DFT results

Crystal & System & Theory & Remark & log10 of the equilibrium fractional coverage of the molecular (non-dissociated) precursor state at 250 °C, ignoring its reactions \\
\hline
amorphous SiO$_{2}$ with 4.1 OH/nm² & Mo(CO)6 adsorbed on a full inhibitor layer of HCOOH (bound by HCOOH + OH* → CHO2* + H2O; 4.1 per nm²), 1.45 nm² supercell, gas pressure 10 Pa & transition-state theory on ωB97M-V//r2SCAN+rVV10 & not checked against measurements; one patch of a glass that a learned potential made; the slab has a lower form; with estimated vibrations & -7.8 \\